According to r²SCAN+D3(BJ), a neutral sulfur-site vacancy (site 4 of 5) in TiMo3S5Se3 in Cm, monoclinic (24-atom cell) has an avg. 1NN radial relaxation around the defect (+ outward, − inward) of -0.013 angstrom and a largest atomic shift in the host crystal of 0.050 angstrom. According to r²SCAN, chlorine on the sulfur site (next to 6 Ca) in Ca2MgS3 in P-3m1, trigonal (1 in 12) (remark: doubtful) has a net magnetic moment of the simulation cell (spin only) of 0.320 Bohr magnetons and a largest atomic spin magnetic moment of 0.017 Bohr magnetons. At the HSE06 level, nickel on the silicon site in β-molybdenum disilicide (1 in 18) shows a calculated gap between the highest occupied and lowest unoccupied levels of 0.000 eV. At the HSEsol level, Cm3CdO4 in Pm-3m, cubic (remark: not the ground state) shows an atomic volume of 15.0 Å³ per atom. At the PBEsol level, zinc on the aluminum site in TaIrCoAl in R3m, rhombohedral (1 in 8) shows a ΔE_sub of 1.03 eV. At the HSE06 level, Na substituting for Bi in MgBi2O6 in P42/mnm (1 in 8) (remark: doubtful: it includes the strain energy of another functional's geometry) shows a ΔE_sub of 6.62 eV. At the r²SCAN+SOC level, Cr substituting for Ir (site 1 of 2) in TaIr in Pmma (1 in 12) shows a near-Fermi-level density of states (DOS, window half-width ≈ 0.4 eV) of 0.756 states/eV per atom. According to PBEsol, the (111) facet of Mg2Rh6C in Fm-3m, cubic (18.1 Å film) has an E_vac − E_F of 4.80 eV.